Computed values

Crystal & Space group & System & Theory & Remark & Result \\
\hline
Pd$_{3}$Au$_{4}$ & #71 & (010) surface plane, 3.9-Å-thick slab & EAM (force field) & - & surface energy γ 1.3 J m-2 \\
anatase TiO$_{2}$ & - & hafnium replacing titanium, -1% biaxial strain in the (001) plane, 1/10 doping & AM05 & doubtful: it includes the strain energy of another functional's geometry & substitution energy E$_{sub}$ -1.1 eV \\